Computed values

NbCu2 [Immm] by PET-OMat-S (machine-learned potential) (remark: doubtful: it relaxed to a cell whose proportions differ from the given one's by over 8%) -> shear modulus (Hill average) 44.70 GPa, Young's modulus (Hill average) 122.7 GPa, Poisson's ratio (Hill average) 0.372, longitudinal speed of sound in a polycrystal 5.032 km/s, transverse speed of sound in a polycrystal 2.269 km/s, elastic Debye temperature 315.9 K
Mg3ZnSi2O8 [R-3m] by rigid-ion Morse (force field) -> shear modulus (Hill average) 100.5 GPa, Young's modulus (Hill average) 255.4 GPa, elastic constant C11 323.4 GPa, elastic constant C12 121.6 GPa, elastic constant C13 110.6 GPa, elastic constant C33 337.5 GPa
monoclinic CdHgZn4S4Se2 [#8] by SevenNet-l3i5 (machine-learned potential) -> shear modulus (Hill average) 20.84 GPa, Young's modulus (Hill average) 55.87 GPa, highest zone-centre vibration of the computed cell 282.6 cm⁻¹, energy of mixing from HgZn2S2Se and CdZn2S2Se in the Imm2 structure 0.313 meV/atom, Poisson's ratio (Hill average) 0.341, longitudinal speed of sound in a polycrystal 4.098 km/s
tetragonal TiHfGe [#129] by GGA-PBEsol -> shear modulus (Hill average) 43.30 GPa, Young's modulus (Hill average) 116.2 GPa, elastic constant C11 142.4 GPa, elastic constant C12 120.1 GPa, elastic constant C13 79.15 GPa, elastic constant C33 278.5 GPa
monoclinic Y2H2SeS3 [#6] by MACE-MPA-0+D3(BJ) (machine-learned potential) -> shear modulus (Hill average) 15.78 GPa, Young's modulus (Hill average) 40.13 GPa, highest zone-centre vibration of the computed cell 2529 cm⁻¹, energy of mixing from YHSe2 and YHS2 in the Pmn21 structure 4.478 meV/atom, Poisson's ratio (Hill average) 0.272
rhombohedral MgHg2Zn2O5 [#160] by SevenNet-l3i5 (machine-learned potential) -> shear modulus (Hill average) 26.47 GPa, Young's modulus (Hill average) 73.08 GPa, elastic constant C11 135.2 GPa, elastic constant C12 75.18 GPa, elastic constant C13 75.46 GPa, elastic constant C33 210.0 GPa
tetragonal ZrTa5Pt2 [#115] by MACE-MPA-0 (machine-learned potential) -> shear modulus (Hill average) 86.88 GPa, Young's modulus (Hill average) 233.1 GPa, elastic constant C11 401.9 GPa, elastic constant C12 167.9 GPa, elastic constant C13 164.8 GPa, elastic constant C33 407.4 GPa
cubic MgZrAuPd [#216] by EAM (force field) -> shear modulus (Hill average) 28.49 GPa, Young's modulus (Hill average) 79.63 GPa, elastic constant C11 139.7 GPa, elastic constant C12 124.5 GPa, elastic constant C44 63.12 GPa, Poisson's ratio (Hill average) 0.398
orthorhombic Ti2Mo2C3N [#65] by PET-MAD-S 1.6 (machine-learned potential) -> shear modulus (Hill average) 134.6 GPa, Young's modulus (Hill average) 346.1 GPa, Poisson's ratio (Hill average) 0.285, longitudinal speed of sound in a polycrystal 8.078 km/s, transverse speed of sound in a polycrystal 4.427 km/s, elastic Debye temperature 677.5 K
orthorhombic CaCdHf2O6 [#44] by GGA-PBEsol -> shear modulus (Hill average) 86.53 GPa, Young's modulus (Hill average) 223.7 GPa, Poisson's ratio (Hill average) 0.293, longitudinal speed of sound in a polycrystal 6.089 km/s, transverse speed of sound in a polycrystal 3.297 km/s
tetragonal TaRu2Pt [#119] by MACE-MPA-0 (machine-learned potential) -> shear modulus (Hill average) 134.6 GPa, Young's modulus (Hill average) 348.0 GPa, elastic constant C11 397.3 GPa, elastic constant C12 232.8 GPa, elastic constant C13 209.8 GPa, elastic constant C33 417.6 GPa
tetragonal Rb2TaSCl5 [#107] by rev-vdW-DF2 -> shear modulus (Hill average) 8.99 GPa, Young's modulus (Hill average) 22.93 GPa, elastic constant C11 34.92 GPa, elastic constant C12 6.44 GPa, elastic constant C13 11.93 GPa
monoclinic ZrSnTe4 [#10] by rVV10 -> shear modulus (Hill average) 10.77 GPa, Young's modulus (Hill average) 28.88 GPa, Poisson's ratio (Hill average) 0.341
monoclinic InAl3As2SbP [#6] by PET-MAD-S 1.6 (machine-learned potential) -> shear modulus (Hill average) 32.55 GPa, Young's modulus (Hill average) 83.08 GPa, Poisson's ratio (Hill average) 0.276, Vickers hardness (empirical estimate) 4.916 GPa, longitudinal speed of sound in a polycrystal 5.060 km/s, transverse speed of sound in a polycrystal 2.814 km/s
trigonal Hg3Se2Te [#156] by GGA-PBEsol -> shear modulus (Hill average) 13.22 GPa, Young's modulus (Hill average) 36.26 GPa, elastic constant C11 65.29 GPa, elastic constant C12 41.51 GPa, elastic constant C13 32.91 GPa, elastic constant C33 78.12 GPa
monoclinic InGa3S4Te2 [#8] by GGA-PBEsol -> shear modulus (Hill average) 16.44 GPa, Young's modulus (Hill average) 40.23 GPa, highest zone-centre vibration of the computed cell 368.5 cm⁻¹, Poisson's ratio (Hill average) 0.223, longitudinal speed of sound in a polycrystal 3.237 km/s, transverse speed of sound in a polycrystal 1.932 km/s
tetragonal PdPtNi8 [#83] by PET-OMat-S (machine-learned potential) -> shear modulus (Hill average) 78.35 GPa, Young's modulus (Hill average) 207.5 GPa, highest zone-centre vibration of the computed cell 262.4 cm⁻¹, energy of mixing from PtNi4 and PdNi4 in the I4/m structure 0.318 meV/atom, Poisson's ratio (Hill average) 0.324, longitudinal speed of sound in a polycrystal 5.268 km/s
trigonal In5AlAs2Sb4 [#156] by MACE-MPA-0 (machine-learned potential) -> shear modulus (Hill average) 18.45 GPa, Young's modulus (Hill average) 48.47 GPa, elastic constant C11 73.47 GPa, elastic constant C12 30.81 GPa, elastic constant C13 24.93 GPa, elastic constant C33 81.96 GPa
trigonal Zr4In2BC [#164] by MACE-MPA-0 (machine-learned potential) -> shear modulus (Hill average) 55.94 GPa, Young's modulus (Hill average) 143.3 GPa, elastic constant C11 178.7 GPa, elastic constant C12 77.01 GPa, elastic constant C13 70.10 GPa, elastic constant C33 190.9 GPa
cubic Cs2SnH6 [#225] by PET-OMat-S (machine-learned potential) -> shear modulus (Hill average) 5.57 GPa, Young's modulus (Hill average) 14.21 GPa, elastic constant C11 17.52 GPa, elastic constant C12 7.09 GPa, elastic constant C44 5.82 GPa, Poisson's ratio (Hill average) 0.276
monoclinic Cs3RbK2Au3Cl3 [#8] by GGA-PBEsol -> shear modulus (Hill average) 6.05 GPa, Young's modulus (Hill average) 15.74 GPa, highest zone-centre vibration of the computed cell 121.5 cm⁻¹, energy of mixing from CsRbAuCl and CsKAuCl in the R3m structure 0.699 meV/atom, Poisson's ratio (Hill average) 0.300, longitudinal speed of sound in a polycrystal 2.168 km/s
monoclinic Ca2VO3 [#12] by MACE-MPA-0 (machine-learned potential) -> shear modulus (Hill average) 84.39 GPa, Young's modulus (Hill average) 206.4 GPa, Poisson's ratio (Hill average) 0.223, longitudinal speed of sound in a polycrystal 7.798 km/s, transverse speed of sound in a polycrystal 4.655 km/s, elastic Debye temperature 657.0 K
orthorhombic K2NaBr3 [#71] by PET-OMat-S (machine-learned potential) -> shear modulus (Hill average) 8.03 GPa, Young's modulus (Hill average) 20.32 GPa, highest zone-centre vibration of the computed cell 129.8 cm⁻¹, Poisson's ratio (Hill average) 0.266, longitudinal speed of sound in a polycrystal 3.027 km/s, transverse speed of sound in a polycrystal 1.709 km/s
tetragonal AgCu2AsTe4 [#121] by PET-MAD-S 1.6 (machine-learned potential) -> shear modulus (Hill average) 17.07 GPa, Young's modulus (Hill average) 45.84 GPa, elastic constant C11 64.81 GPa, elastic constant C12 45.43 GPa, elastic constant C13 40.27 GPa, elastic constant C33 58.33 GPa
SnGe4SSe4 [R3m] by SevenNet-l3i5 (machine-learned potential) -> shear modulus (Hill average) 14.66 GPa, Young's modulus (Hill average) 38.28 GPa, elastic constant C11 74.33 GPa, elastic constant C12 28.49 GPa, elastic constant C13 26.52 GPa, elastic constant C33 28.01 GPa
Ag2ZnSnSe3S [Cm] by GGA-PBEsol -> shear modulus (Hill average) 16.56 GPa, Young's modulus (Hill average) 45.38 GPa, Poisson's ratio (Hill average) 0.370, longitudinal speed of sound in a polycrystal 3.783 km/s, transverse speed of sound in a polycrystal 1.717 km/s, elastic Debye temperature 197.8 K
rhombohedral Hg7S5Se2 [#160] by PET-OMAD-S (machine-learned potential) -> shear modulus (Hill average) 13.48 GPa, Young's modulus (Hill average) 37.37 GPa, elastic constant C11 78.36 GPa, elastic constant C12 44.84 GPa, elastic constant C13 40.15 GPa, elastic constant C33 85.05 GPa
ScIn2AlN4 [Cmmm] by GGA-PBEsol -> shear modulus (Hill average) 117.0 GPa, Young's modulus (Hill average) 294.3 GPa, Poisson's ratio (Hill average) 0.258, longitudinal speed of sound in a polycrystal 7.379 km/s, transverse speed of sound in a polycrystal 4.214 km/s
tetragonal Ti5ZnAl4 [#123] by PET-MAD-S 1.6 (machine-learned potential) -> shear modulus (Hill average) 65.22 GPa, Young's modulus (Hill average) 163.8 GPa, elastic constant C11 194.6 GPa, elastic constant C12 45.86 GPa, elastic constant C13 92.37 GPa, elastic constant C33 156.8 GPa
In2GaAl2As5 [R3m] by GGA-PBEsol -> shear modulus (Hill average) 33.67 GPa, Young's modulus (Hill average) 85.90 GPa, elastic constant C11 113.9 GPa, elastic constant C12 40.70 GPa, elastic constant C13 34.84 GPa
hexagonal Mo4InGeC2 [#187] by PET-MAD-S 1.6 (machine-learned potential) -> shear modulus (Hill average) 83.25 GPa, Young's modulus (Hill average) 215.6 GPa, elastic constant C11 293.0 GPa, elastic constant C12 132.8 GPa, elastic constant C13 124.7 GPa, elastic constant C33 237.7 GPa
tetragonal CaSnS2 [#123] by SevenNet-l3i5 (machine-learned potential) -> shear modulus (Hill average) 25.10 GPa, Young's modulus (Hill average) 64.20 GPa, elastic constant C11 82.31 GPa, elastic constant C12 45.94 GPa, elastic constant C13 18.44 GPa, elastic constant C33 105.5 GPa